DFT results

ZrMnPt (space group P4/nmm, #129) / hybrid DFT (HSE06) (remark: not the ground state) / S-wave velocity of the polycrystalline material 2.304 km s⁻¹ / elastic-constant Debye temperature TD 292.0 K
YInSe₃ (space group P2₁/m, #11) / DFT (PBEsol) / S-wave velocity of the polycrystalline material 1.397 km s⁻¹ / elastic-constant Debye temperature TD 151.0 K
YCuSnSe₂S (space group Cc, #9) / SevenNet-l3i5 (machine-learned potential) / S-wave velocity of the polycrystalline material 1.707 km s⁻¹ / elastic-constant Debye temperature TD 196.7 K
Be₂Cd₃SSe₄ (space group Imm2, #44) / DFT (PBEsol) / S-wave velocity of the polycrystalline material 2.187 km s⁻¹ / elastic-constant Debye temperature TD 258.7 K
In2Ga2N3As (space group Pmm2) / hybrid DFT (HSE06) / S-wave velocity of the polycrystalline material 2.900 km s⁻¹ / elastic-constant Debye temperature TD 384.8 K
TiTaCoAl₅ (space group P4/mmm, #123) / DFT (PBEsol) (remark: not the ground state) / S-wave velocity of the polycrystalline material 3.628 km s⁻¹ / elastic-constant Debye temperature TD 485.0 K
Cu2AlGa3O8 (space group R-3m) / MACE-MPA-0 (machine-learned potential) / S-wave velocity of the polycrystalline material 3.128 km s⁻¹ / elastic-constant Debye temperature TD 478.0 K
Cu₂AlInSe₄ (space group I-4, #82) / DFT (PBEsol) / S-wave velocity of the polycrystalline material 2.178 km s⁻¹ / elastic-constant Debye temperature TD 257.0 K
Li₂ZnSiSe₂S₂ (space group C2, #5) / hybrid DFT (HSE06) / S-wave velocity of the polycrystalline material 2.564 km s⁻¹ / elastic-constant Debye temperature TD 308.1 K
Cu₂PdSn (space group P4/mmm, #123) / PET-OMAD-S (machine-learned potential) / S-wave velocity of the polycrystalline material 1.844 km s⁻¹ / elastic-constant Debye temperature TD 254.5 K
Ga₂Al₄P₅As (space group P3m1, #156) / DFT (PBEsol) / S-wave velocity of the polycrystalline material 3.824 km s⁻¹ / elastic-constant Debye temperature TD 460.9 K
Cd₃ZnHgSe₃Te₂ (space group Cm, #8) / Stillinger-Weber (force field) / S-wave velocity of the polycrystalline material 1.959 km s⁻¹ / elastic-constant Debye temperature TD 212.1 K
AlNbO₄ (space group P2₁/c, #14) / DFT (PBEsol) / S-wave velocity of the polycrystalline material 4.803 km s⁻¹ / elastic-constant Debye temperature TD 730.9 K
BaSrCa₂S₄ (space group Cmmm, #65) / PET-OMAD-S+D3(BJ) (machine-learned potential) / S-wave velocity of the polycrystalline material 3.121 km s⁻¹ / elastic-constant Debye temperature TD 352.3 K
Sr2Au2AsPO8 (space group Amm2) / hybrid DFT (HSE06) / S-wave velocity of the polycrystalline material 2.204 km s⁻¹ / elastic-constant Debye temperature TD 299.9 K
ZnCd₃O₂S₂ (space group C2, #5) / MACE-MPA-0+D3(BJ) (machine-learned potential) / S-wave velocity of the polycrystalline material 1.847 km s⁻¹ / elastic-constant Debye temperature TD 233.6 K
Sc₅YN₆ (space group P2/m, #10) / DFT (r2SCAN) / S-wave velocity of the polycrystalline material 5.836 km s⁻¹ / elastic-constant Debye temperature TD 836.9 K
Pd₄Al₇In (space group P-43m, #215) / PET-OMAD-S (machine-learned potential) / S-wave velocity of the polycrystalline material 2.429 km s⁻¹ / elastic-constant Debye temperature TD 313.6 K
Al₃As₂Sb (space group P3m1, #156) / DFT-LDA / S-wave velocity of the polycrystalline material 3.019 km s⁻¹ / elastic-constant Debye temperature TD 345.3 K
Cs₃La₃Te₅S (space group Cm, #8) / MACE-MPA-0 (machine-learned potential) / S-wave velocity of the polycrystalline material 1.669 km s⁻¹ / elastic-constant Debye temperature TD 157.9 K
Y₂Zn₂NiPtGe₄ (space group C222, #21) / PET-OMat-S (machine-learned potential) / S-wave velocity of the polycrystalline material 2.234 km s⁻¹ / elastic-constant Debye temperature TD 285.7 K
CdMg₃SeTe₃ (space group Amm2, #38) / PBEsol+D3(BJ) / S-wave velocity of the polycrystalline material 1.650 km s⁻¹ / elastic-constant Debye temperature TD 177.1 K
MgCd2ZnSe4 (space group Amm2) / DFT (PBEsol) / S-wave velocity of the polycrystalline material 1.870 km s⁻¹ / elastic-constant Debye temperature TD 211.1 K
Cu₂InGaS₄ (space group I-4, #82) / DFT (PBEsol) / S-wave velocity of the polycrystalline material 2.587 km s⁻¹ / elastic-constant Debye temperature TD 320.9 K
TiAl₃Co₄ (space group Im-3m, #229) / DFT (PBEsol) / S-wave velocity of the polycrystalline material 3.854 km s⁻¹ / elastic-constant Debye temperature TD 565.8 K
PbLaO₂F (space group P2₁/m, #11) / hybrid DFT (HSE06) / S-wave velocity of the polycrystalline material 1.790 km s⁻¹ / elastic-constant Debye temperature TD 218.7 K
LuScV2O8 (space group I-4) / PET-OMat-S (machine-learned potential) / S-wave velocity of the polycrystalline material 2.952 km s⁻¹ / elastic-constant Debye temperature TD 441.9 K
MgSm2Y (space group P4mm) / hybrid DFT (HSE06) / S-wave velocity of the polycrystalline material 1.830 km s⁻¹ / elastic-constant Debye temperature TD 179.1 K
SnPb₂SiO₈ (space group C2/m, #12) / DFT (r2SCAN) / S-wave velocity of the polycrystalline material 3.199 km s⁻¹ / elastic-constant Debye temperature TD 466.8 K
K₃Lu₃Se₄S₂ (space group C2/m, #12) / CAM-B3LYP / S-wave velocity of the polycrystalline material 2.254 km s⁻¹ / elastic-constant Debye temperature TD 245.9 K
Ba₂Zn₃CdO₆ (space group C2, #5) / MACE-MPA-0 (machine-learned potential) / S-wave velocity of the polycrystalline material 2.525 km s⁻¹ / elastic-constant Debye temperature TD 342.3 K
Mg₂Au₄Se₃S₅ (space group P1, #1) / DFT (PBEsol) / S-wave velocity of the polycrystalline material 1.890 km s⁻¹ / elastic-constant Debye temperature TD 232.6 K